First-principles data

Mg4Zn3O7 (space group C2/m, No. 12) / MACE-MPA-0 (machine-learned potential) / volume 9.9 Å³ per atom